First-principles data

We ran transition-state theory on r²SCAN+rVV10 on a lone cobalt adatom on a pseudomorphic Ag monolayer film on Mo(110) (remark: not checked against measurements; the clean slab's structure differs between functionals; the added element's arrangement is assumed) and found that its rate per path of hopping in the easiest direction (25 °C) is 3.7e+07 s⁻¹, its rate per path of hopping in the easiest direction (100 °C) is 3.4e+08 s⁻¹, its rate per path of hopping in the easiest direction (250 °C) is 4.4e+09 s⁻¹ and its rate per path of hopping in the easiest direction (400 °C) is 1.8e+10 s⁻¹. We ran optB88-vdW//rev-vdW-DF2 on the reaction Al(Me-amd)(CH3)* → Al(Me-amd)* + CH3* on Al-terminated θ-CuAl2(001) precovered with 8.2 N per nm² (1.46 nm² cell, Me-amd: N,N'-dimethylacetamidinate) (remark: the same calculation in rev-vdW-DF2 missed its lab check on clean surfaces' barriers; the surface itself rearranges; the saddle has no imaginary mode on a rigid slab; the search may have missed a lower arrangement of the layer; may include a further rebuilding of the surface) and found that its activation barrier from the adsorbed reactant is 1.39 eV and its reverse activation barrier from the separately adsorbed products is 0.29 eV. When the [1-100] symmetric tilt grain boundary with boundary plane (33-62) in hcp Ru is calculated with LAK + Landauer transport (remark: the same calculation in r2SCAN missed its lab check), the specific resistance is 0.554 fΩ m², the mean electron reflection probability is 45.9 % and the Landauer conductance per area is 0.8288 ×10¹⁵ S/m². When Fe substituting for Al in wurtzite AlN (defect charge -1, spin moment 4 μB, concentration 1·10²⁰ cm⁻³, neglecting scattering by free electrons and holes) is calculated with r²SCAN + T-matrix and Boltzmann transport (remark: this method missed its lab check on dopants that give free carriers; the defect's scattering is probably a little low; leaves out scattering by the defect's spin or reorientation), the lattice thermal conductivity at 300 K (perpendicular to c) is 154 W/(m K) and the lattice thermal conductivity at 300 K (along c) is 151 W/(m K). We ran RPBE on rescaled r²SCAN geometries on a free-standing [110] NW (diameter 0.44 nm) of Rh [Fm-3m] (3-atom repeat unit) (remark: not checked against measurements; the relaxation wasn't fully converged) and found that its excess energy over the bulk crystal (0 K) is 1.776 eV/atom and its excess energy per nominal surface area (0 K) is 2.23 J/m². We ran optB88-vdW//rev-vdW-DF2 on SiO* + * → O* + Si* on Al/Co-terminated CoAl(110), with * a surface site (remark: the same calculation in rev-vdW-DF2 missed its lab check) and found that its activation barrier from the adsorbed reactant is 0.35 eV and its energy of the transition state relative to the gas-phase reactant is -2.36 eV. When a Zn atom (bonded to 4 O at 1.89 to 2.04 Å) (the higher in coupling of 2 such) in a-InZnO (In:Zn = 1:1) (undefected host, quenched structure no. 1) is calculated with HSE06 on r²SCAN geometries (remark: such values missed their lab check; a learned potential made the glass), the quadrupole coupling C_Q of ⁶⁷Zn is -23.9 MHz. We ran r2SCAN on a vacancy of B next to a vacancy of N in BN [F-43m] (charge -2) (remark: such values missed their lab check, which had only other elements) and found that its initial-state B 1s binding-energy shift from the perfect crystal (mean over 3 atoms 2.0 Å from the defect's centre) is -0.73 eV, its initial-state B 1s binding-energy shift from the perfect crystal (mean over 6 atoms 2.6 Å from the defect's centre) is -1.76 eV and its initial-state B 1s binding-energy shift from the perfect crystal (mean over 3 atoms 3.2 Å from the defect's centre) is -1.81 eV. We ran PBEsol on Mo self-diffusion along the coincidence interface of Mo(110) with Ta-terminated WC-type TaN(0001) (15:14 coincidence cell, rotation angle 0.4°, TaN strained by 1.4% and -0.7%) (remark: the same calculation in r2SCAN missed its lab check; an idealized interface; metastable, as the host can rebuild around the defect) and found that its activation energy in the easiest direction minus the bulk's is -0.37 eV. When the ligand transfer F* + BCl3 → Cl* + BFCl2, which hands Cl to a top Zn atom (originally bonded to 4 F and 1 O; already with 1 Cl in place of as many F) on fluorinated (10-10)-oriented wurtzite ZnO, fluorine areal density 11.9×10¹⁴ cm⁻² (1.34 nm² slab cell) is calculated with r²SCAN+rVV10 (remark: the saddle covers only part of the step; the surface is metastable, as it has a lower form), the Bader charge of the reacting Zn atom at the transition state is 1.38 e, the Bader charge of the reacting F atom at the transition state is -0.76 e, the Bader charge of the reacting B atom at the transition state is 2.13 e and the Bader charge of the reacting Cl atom at the transition state is -0.71 e. We ran rev-vdW-DF2 on Si-terminated IrSi(011) with H at the transition state for inward diffusion (axes b < a < c, the most weakly bound atom of an adsorbed layer of 10.2 H atoms/nm² (8 per cell), with the others left on the surface, between its most stable site up to 2.15 Å deep and that 2.15 to 4.3 Å deep) (remark: a whole plane shifted sideways, so it may depend on the slab's size) and found that its largest displacement of a host atom (in the cell, from all its H atoms together) is 0.47 Å and its strain energy of the host lattice (in the cell, from all its H atoms together) is 1.10 eV. We ran transition-state theory on optB88-vdW//r²SCAN+rVV10 on the reaction O-H* + MoCl5 → O-MoCl4* + HCl at a full inhibitor layer of 1,2,4-triazole (bound by triazole + OH* → C2H2N3* + H2O; 3.4 per nm²) on a-SiO2 with an OH site density of 4.1 sites/nm² (lateral cell area 1.45 nm², under 10 Pa of gas) (remark: not checked against measurements; one patch of a glass that a learned potential made; the slab has a lower form; with estimated vibrations) and found that its log10 of the net rate per site in s⁻¹, ignoring competing reactions (250 °C) is -19.4, its log10 of the net rate per site in s⁻¹, ignoring competing reactions (400 °C) is -15.0 and its log10 of the net rate per site in s⁻¹, ignoring competing reactions (550 °C) is -12.3. We ran r²SCAN ΔSCF on r²SCAN+rVV10 geometries on an O atom (bonded to C; one of 5 alike) of intact adsorbed Mo(CO)6 on bare CoSi2(111), ending in a Si-Co-Si trilayer (coverage 0.91 per nm²) (remark: not checked against measurements; at best metastable, as a reacted form is lower) and found that its core-level O 1s binding-energy shift (relative to O bonded to C in gaseous hexacarbonylmolybdenum, after adding the adsorbate-free surface's work function) is -1.19 eV, its initial-state part of the O 1s shift (relative to O bonded to C in gaseous hexacarbonylmolybdenum, after adding the adsorbate-free surface's work function) is 0.72 eV and its final-state (screening) part of the O 1s shift (relative to O bonded to C in gaseous hexacarbonylmolybdenum, after adding the adsorbate-free surface's work function) is -1.91 eV. When Sc on Hf's site next to interstitial H in HfZrO4 [Pc] (polar orthorhombic phase, Hf and Zr in alternate (001) planes, charge 0, C1 symmetry, atom: the defect's H, with 1 O, 1 Sc and 1 Zr as neighbours) is calculated with r2SCAN, the on-site force constant (stiffest axis, with all other atoms held) is 45.8 eV/Å², the on-site force constant (middle axis, with all other atoms held) is 2.75 eV/Å², the on-site force constant (softest axis, with all other atoms held) is 2.09 eV/Å² and the harmonic zero-point energy with H less that with D is 91 meV. We ran scalar-relativistic ωB97M-V on the Cl + Rb system (two neutral atoms in free space) (ΔE = E_pair − ΣE_atom, lowest electronic state identified) (remark: not checked against measurements) and found that its interaction energy (0.2 Å apart) is 11515.0 eV, its interaction energy (0.25 Å apart) is 7050.7 eV, its interaction energy (0.3 Å apart) is 4596.2 eV, its interaction energy (0.35 Å apart) is 3173.2 eV, its interaction energy (0.4 Å apart) is 2293.6 eV and its interaction energy (0.45 Å apart) is 1678.1 eV. When SiI2* -> SiI* + I* on δ-Ni2Si(100) with Ni termination, in the b < a < c setting is calculated with RPBE//rev-vdW-DF2 (remark: a bond is so stretched that an adsorbate may be little more than its pieces; the saddle has no imaginary mode on a rigid slab; the top lies below the separated reactants or products), the activation barrier from the adsorbed reactant is -0.02 eV. When the reaction H(surface) + 1/2 I2(g) → I(surface) + 1/2 H2(g) on H-terminated Si(111) (one H per top Si atom) with 2.6 H per nm² replaced by I (1.15 nm² slab cell) is calculated with RPBE//r²SCAN+rVV10 (remark: r2SCAN+rVV10 missed its lab check on metals), the mean reaction energy (from zero up to this coverage) is -0.70 eV. We ran PBE0-D3(BJ)//ωB97X-D3(BJ) on the gas-phase dissociative electron attachment e⁻ + AlH2(OtBu) → AlH(OtBu)⁻ + H (remark: not checked against measurements) and found that its thermochemical threshold energy at 0 K is 2.31 eV. When rutile-phase TiO2 containing 2 Er in place of Ti and 1 vacant O site per 16 formula units (minimum-energy configuration among those examined, no residual stress, sp. gr. P1, rutile parent-cell axes (a ≤ b)) is calculated with LDA (remark: not checked against measurements; the rutile cell can't hold a distortion that may lower it), the lattice constant a is 4.583 Å, the lattice constant b is 4.600 Å, the lattice constant c is 3.007 Å, the volume per formula unit is 31.66 Å³ and the largest deviation of a cell angle from 90° is 2.5 degrees. When a Zn atom (neighbours O at 1.90, 1.93, 2.06 and 2.33 Å; H at 1.99 Å; nearest metal Zn at 2.89 Å; 1.99 Å from the defect) at interstitial H (charge 0; as H on metal; nearest metals Zn at 1.7 Å, Zn at 2.0 Å, Zn at 2.5 Å, In at 2.6 Å and Zn at 3.0 Å) in amorphous In-Ga-Zn oxide (In:Ga:Zn = 5:1:6) is calculated with HSE06 on r²SCAN geometries (remark: a learned potential made the glass; the structure isn't a minimum in HSE06; the isotropic part lacks core polarization; this form is never the stable one in HSE06), the isotropic ⁶⁷Zn hyperfine coupling is -27.7 MHz, the principal ⁶⁷Zn hyperfine value (smallest in size) is -21.4 MHz, the principal ⁶⁷Zn hyperfine value (middle in size) is -28.1 MHz and the principal ⁶⁷Zn hyperfine value (largest in size) is -33.6 MHz. We ran DLPNO-CCSD(T)/CBS//B3LYP-D4 plus ωB97M-V/SMD solvation on the breaking of the Si-O bond in a cluster model of SiO2, Si(OH)3-OSiH3, on reaction with HF2⁻ in the aqueous phase (extra explicit waters: 2, etchant: 1 M, mechanism: associative) (remark: this method missed its lab check) and found that its Gibbs energy of the product complex relative to the separated reactants (25 °C) is 5.7 kJ/mol. We ran r²SCAN+rVV10 on free-standing puckered SnSe ML with In at one Sn site and found that its most stable charge with Fermi level in mid gap is -1 e. When the aqueous cleavage of the Ge-Si bond of Ge(OSiH3)3-SiH3 (a cluster model of SiGe under its native oxide) by F⁻ (3 further explicit waters, etchant at 1 mol/L, associative path) is calculated with ωB97M-V/SMD//B3LYP-D4 (remark: this method missed its lab check), the electronic energy of the reactant complex relative to the separated reactants is -39.1 kJ/mol, the electronic energy of the intermediate relative to the separated reactants (adduct) is -64.5 kJ/mol, the electronic energy of the second transition state relative to the separated reactants (Ge-O forms, Ge-Si breaks and H transfer) is 85.0 kJ/mol and the electronic energy of the product complex relative to the separated reactants is -85.4 kJ/mol. We ran r2SCAN on an O atom (bonded to 3 In; 2.75 Å from the defect) at an O vacancy holding two H (charge 0; as two H on metals; the missing O was bonded to 2 In and 2 Zn; nearest metals Zn at 1.8 Å, Zn at 2.0 Å, In at 2.2 Å, Ga at 3.4 Å and Ga at 3.5 Å) in amorphous InGaZnO4 (cooled at 270 K/ps) (remark: such values missed their lab check; a learned potential made the glass; includes a lasting rearrangement of the glass) and found that its quadrupole coupling C_Q of ¹⁷O is 5.66 MHz and its field-gradient asymmetry η is 0.63.